Calculated properties

Calculations on the v_Se⁰ defect (next to 3 Ga) in ordered In0.5Ga0.5Se (space group P-6m2, No. 187) (simulation box of 32 atoms) with PBE+D3(BJ) yield a mean outward displacement of first-shell atoms from the defect site of -0.115 Å and a displacement d_max of the most displaced host atom of 0.425 Å.

Calculations on a thin film exposing the (110) face of Au (thickness ≈ 9 Å, Cu substituted for the outermost Au) with GGA-PBEsol yield a work function φ of 4.59 eV.

With GGA-PBE, we obtain for C substituting for N (site 1 of 4) in CrMoN2 (space group P3m1) (6.25% C) (remark: doubtful) a lattice parameter a of 2.789 Å, a c-axis lattice parameter of 10.86 Å, an average distance from the impurity site to the 6 nearest atoms of 2.039 Å and a volume change per atom of 0.129 %.

Calculations on Ti2SnO6 (space group C222, No. 21) with HSE (remark: doubtful: it includes the strain energy of another functional's geometry) yield a TiO2–SnO2 mixing energy (P6222 endmembers as reference) of -15.63 meV atom⁻¹.

With HSEsol, we obtain for WMoTe4 (space group Cm) a computed minimum vertical band gap of 1.389 eV.

With r²SCAN, we obtain for Fe3Co2Pt(110) (space group P4/mmm, No. 123) (7.8 Å slab) a magnetization M of 2.21 μB/atom.

Calculations on wurtzite GaP(10-10) (space group P63mc, No. 186) (13.4 Å slab) with LDA (remark: doubtful: it includes the strain energy of another functional's geometry) yield an E_surf of 0.88 J m⁻². When GaP (F-43m) is measured, the surface energy is 0.94 J/m² ((110) face, fracture energy, fracture experiments).

Calculations on the (010) surface of SnPbSi3CGe4 (space group Cm) (3.9 Å film) with PW91 yield an ionisation energy of 4.82 eV.

With r2SCAN+D3(BJ), we obtain for Li8BC7 (space group Fmm2, No. 42) (closely spaced dopants) a total spin moment per cell of 2 μ_B and a maximum atom-resolved spin moment of 0.182 μ_B.

With r²SCAN, we obtain for the In_As⁰ defect (next to 3 Al and 1 In) in ordered In0.6Ga0.2Al0.2As (space group Cm, No. 8) (simulation box of 30 atoms) a mean outward displacement of first-shell atoms from the defect site of 0.133 Å and a displacement d_max of the most displaced host atom of 0.176 Å.

With SevenNet-l3i5 (machine-learned potential), we obtain for the Au_In⁰ defect (site 1 of 3) in Au2In3Sn (space group R3m, No. 160) (24-atom supercell, elemental reference states) an E_f of 0.18 eV.

With GGA-PBE, we obtain for ZnSnO3(100) (space group C2/m, No. 12) (12.6 Å slab) an ionisation energy of 6.16 eV.

With r²SCAN, we obtain for ordered Hg0.5Zn0.5Se0.5Te0.5(11-20) (space group P3m1, No. 156) (8.6 Å slab) an electron affinity (EA) of 4.27 eV.

Calculations on ordered Ga0.5Al0.5As(100) (space group Pmn21, No. 31) (6.0 Å slab) with SCAN (remark: doubtful: it includes the strain energy of another functional's geometry) yield an E_surf of 0.85 J m⁻².

Calculations on the Rb_Ba defect in cubic double perovskite Ba2NaOsO6 (site fraction 1/8) with GGA-PBE (remark: doubtful) yield an average DOS within approximately ±0.4 eV of the Fermi level of 0.343 states/eV per atom and a total spin moment per cell of 0.000 μ_B.

Calculations on ordered Al0.5Ga0.5N(11-20) (space group P3m1, No. 156) (6.3 Å slab) with GGA-PBE yield a computed band gap of 2.31 eV.

With GGA-PBEsol, we obtain for the (100) surface of Te5Se (space group C2) (11.8 Å film) an ionisation energy of 5.07 eV.

With r²SCAN, we obtain for the H_i⁰ defect in anatase IrO2 (space group I41/amd, No. 141) (simulation box of 30 atoms) an average DOS within approximately ±0.4 eV of the Fermi level of 0.468 states/eV per atom.

With GFN1-xTB (tight binding), we obtain for the P_S defect (site 5 of 7) in W3TaS7Se (space group P3m1, No. 156) (4.76% P doping) an average DOS within approximately ±0.4 eV of the Fermi level of 0.301 states/eV per atom.

With r2SCAN+rVV10, we obtain for ZrMoS4 (space group P-6m2, No. 187) an average DOS within approximately ±0.4 eV of the Fermi level of 0.155 states/eV per atom.

Calculations on the (100) surface of AgCuS (space group Cmcm) (7.8 Å film) with LDA yield an ionisation energy of 5.81 eV.

With HSE, we obtain for the Sb_Sn defect (next to 2 S and 4 Se) in a sheet of Sn2GeSSe5 (site fraction 1/6) (remark: doubtful) an electron affinity (EA) of 5.29 eV.

Calculations on a neutral N vacancy (next to 1 Si) in Hf3Si3N8 (space group R3) (28-atom cell) with PBE0@PBE yield a computed widest DOS gap near the Fermi level E_F of 1.919 eV, a computed energy gap between occupied and unoccupied states of 1.788 eV, a total spin moment per cell of 1 μ_B and a maximum atom-resolved spin moment of 0.195 μ_B.

With GGA-PBE, we obtain for TiSiC2 (space group P63mc, No. 186) a lattice parameter a of 3.192 Å, a c-axis lattice parameter of 10.72 Å, a theoretical density of 3.510 g/cm^3, a mean nearest-neighbour distance of 1.940 Å and a closest atom–atom distance of 1.912 Å.